GGA-PBEsol run on intermetallic Nb3W6Ta2Mo (space group #71) finished: bulk modulus = 265 GPa
LDA run on PuMn2Si2 (space group I4/mmm) finished: magnetic moment = 1.59 μB per atom
r²SCAN run on intermetallic RuIn3(100) surface (space group #136), 7.0 Å film finished: surface energy = 1.46 J/m²
GGA-PBEsol run on SnO2 (space group P6322) finished: theoretical band gap = 2.11 eV; vs experiment: SnO2 (phase not stated): band gap = 3.6 eV (macroscopic bulk)
r²SCAN run on Ca4Ir (space group I41/amd), (001) surface, 4.0 Å film finished: density of states within about 0.4 eV of the Fermi level = 0.645 states/eV per atom
rMS-RPBEl run on vanadium selenide V2Se3 (space group #11) finished: density of states within about 0.4 eV of the Fermi level = 0.659 states/eV per atom
HSE run on MgCd7Se3Te5 (space group Cm), As substituting for Se (site 1 of 2), 1 in 6 finished: theoretical widest gap near the Fermi level = 1.306 eV, theoretical gap between filled and empty levels = 0.000 eV
r²SCAN run on intermetallic CaLaZn (space group #107) finished: density of states within about 0.2 eV of the Fermi level = 0.844 states/eV per atom, mean Fermi velocity = 2.889 10⁵ m/s
DD-r2SCANH run on copper(I) tetracyanoborate (space group #215), Br_{N} defect, 1 in 16 finished: theoretical widest gap near the Fermi level = 4.082 eV, theoretical gap between filled and empty levels = 4.082 eV
GGA-PBEsol run on niobium nitride Nb3N (space group #62), (100) surface, 11.0 Å film finished: theoretical band gap = 0.00 eV
HSE run on Ga3AlBAs5(010) surface (space group #8), 7.7 Å film finished: mean distance to the nearest neighbour = 2.284 Å, distance between the film's outermost nuclei = 6.506 Å, shortest distance between two atoms = 2.039 Å
r²SCAN run on MgAu5As (space group P4/mmm), Ni substituting for Au (10-fold site), 1 in 20 finished: density of states within about 0.4 eV of the Fermi level = 0.351 states/eV per atom
HSE run on tin zinc telluride SnZnTe2, neutral V_{Te} defect (next to 3 Sn) in a sheet, 36-atom cell (remark: doubtful) finished: ionization energy = 5.71 eV
r²SCAN run on intermetallic Mg10LaPd2 (space group #2), neutral V_{Mg} defect (8-fold site), 26-atom cell finished: density of states within about 0.4 eV of the Fermi level = 0.477 states/eV per atom
BEEF-vdW run on yttrium indium sulfide Y4InS2 (space group #11), neutral S_{i} defect, 28-atom cell finished: density of states within about 0.4 eV of the Fermi level = 0.600 states/eV per atom
r²SCAN run on Ti4MnIr (space group P4/mmm), Ru substituting for Ir, 1 in 4 finished: substitution energy = 0.51 eV
HISS run on lithium ozonide(010) surface (space group #44), 5.0 Å film finished: work function = 7.07 eV
SevenNet-l3i5 (machine-learned potential) run on SrCa3Au2O4Cl2 (space group #6) finished: transverse speed of sound in a polycrystal = 1.901 km/s, elastic Debye temperature = 233.8 K
r²SCAN run on Hf2PtSe4Te2, I substituting for Te (next to 2 Hf and 1 Pt) in a sheet, 1 in 10 (remark: doubtful) finished: work function = 5.27 eV
r2SCAN+rVV10 run on Pt4SSe4Te3 (space group Cm), neutral Se vacancy (site 4 of 4), 24-atom cell finished: mean outward shift of the defect site's first shell of neighbours = 0.051 Å, largest shift of a host atom = 0.188 Å
PET-OMat-S (machine-learned potential) run on intermetallic FePt3Ni2 (space group #65), neutral V_{Ni} defect (site 2 of 3), 36-atom cell, from the pure elements finished: formation energy = 1.20 eV
PET-MAD-S 1.6 (machine-learned potential) run on silver gold tin antimonide Ag3Au3Sn4Sb4 (space group #2) finished: elastic Debye temperature = 149.5 K
SOGGA run on HgZn4STe4 (space group Imm2) (remark: doubtful: it includes the strain energy of another functional's geometry) finished: formation energy = -0.33 eV per atom
GGA-PBEsol run on ordered Hf0.5Ti1.5Cu (space group #99), neutral Hf_{Cu} defect (13-fold site), 24-atom cell finished: density of states within about 0.4 eV of the Fermi level = 0.916 states/eV per atom